Simulation summary

1. Al₄In₃P₂As₅ (P1, #1), Se substituting for P (site 2 of 2), 1 in 4: DFT-PBEsol theoretical widest gap near the Fermi level 0.930 eV, theoretical gap between filled and empty levels 0.000 eV
2. Au₅Sc(010) surface (C2/m, #12), 4.1 Å film: MS1 density of states within about 0.2 eV of the Fermi level 0.490 states/eV per atom
3. AgYSe₂(001) surface (P2₁2₁2₁, #19), 6.8 Å film: optB88-vdW ionization potential 6.47 eV
4. NiMo₉Si₆ (C2, #5), neutral Mo monovacancy (15-fold site), 32-atom cell, from the pure elements: DFT-r2SCAN formation energy 2.02 eV
5. SnPbLi₂S₂Se₂ (C2, #5): DFT-r2SCAN lattice constant a 10.65 Å, lattice constant b 6.856 Å, lattice constant c 6.801 Å
6. L12 Cu₃Pd (Pm3̄m, #221): HSE12s density of states within about 0.4 eV of the Fermi level 0.230 states/eV per atom
7. AlRh₂Mg₂(100) surface (P4/mbm, #127), 6.3 Å film: DFT-r2SCAN surface energy 1.92 J/m2
8. VMo₃S₃Se₅ (P3m1, #156), As substituting for Se (site 4 of 5), 1 in 15: rVV10 substitution energy 1.42 eV
9. Cu2Sn3 (P63/mmc): DFT-r2SCAN lattice constant a 4.341 Å, lattice constant c 12.65 Å, density 7.772 g/cm³, mean distance to the nearest neighbour 2.648 Å, shortest distance between two atoms 2.516 Å
10. Li₂RbSbBr₆ (R3̄, #148), Sn substituting for Sb, 1 in 4: r2SCAN+rVV10 net spin moment of the cell 1 μB, largest spin moment on one atom 0.275 μB
11. CoRhV₆ (Pm3̄, #200), Ni substituting for Co, 1 in 4: DFT-r2SCAN lattice constant a 4.688 Å, mean distance from the doped site to its 12 nearest neighbours 2.626 Å, change in volume per atom 0.144 %
12. MoW₂Nb₂Ta(010) surface (Cmmm, #65), 11.4 Å film: DFT-HSE06 (remark: doubtful: it includes the strain energy of another functional's geometry) surface energy 2.89 J/m2
13. Ti2WMoS8 (Pmm2): r2SCAN+D3(BJ) lattice constant a 3.217 Å, lattice constant b 12.14 Å, lattice constant c 5.674 Å
14. Al₃Sc₅ (P4/mmm, #123), neutral He interstitial, 32-atom cell: mBEEF density of states within about 0.4 eV of the Fermi level 0.808 states/eV per atom
15. Nb₈Ta (I4/mmm, #139), neutral N interstitial, 27-atom cell: HSE12 (remark: doubtful) density of states within about 0.4 eV of the Fermi level 0.898 states/eV per atom
16. Al₃RuNb₈C₄ (Imm2, #44), Ta substituting for Nb (site 3 of 4), 12.5% Ta: DFT-r2SCAN density of states within about 0.4 eV of the Fermi level 0.389 states/eV per atom
17. Pd₄La₂Ge₃As (P4mm, #99), neutral La monovacancy (next to 8 Ge and 8 Pd), 30-atom cell, from the pure elements: PET-OMAD-S (machine-learned potential) formation energy 4.15 eV
18. ZnCdMgSe₃ (P6₃mc, #186): DFT-r2SCAN lattice constant a 4.177 Å, lattice constant c 20.59 Å
19. Mn2RuSn (F-43m), (110) surface, 4.3 Å film: DFT-PBEsol work function 4.37 eV
20. ordered RbLiSe₀.₅Te₀.₅ (P4mm, #99): PET-OMat-S (machine-learned potential) bulk modulus 19 GPa
21. AgK₄Cl₅(110) surface (I4, #79), 13.5 Å film: PET-OMAD-S (machine-learned potential) surface energy 0.21 J/m2
22. TaZrScO₆ (P4₂nm, #102), neutral Ta monovacancy, 36-atom cell: DFT-r2SCAN mean outward shift of the defect site's first shell of neighbours 0.282 Å, largest shift of a host atom 0.842 Å
23. VSe5, sheet: DFT-r2SCAN work function 4.49 eV
24. Fe2ZnAl (I-4m2): DFT-HSE06 (remark: doubtful: it includes the strain energy of another functional's geometry) formation energy -0.04 eV/atom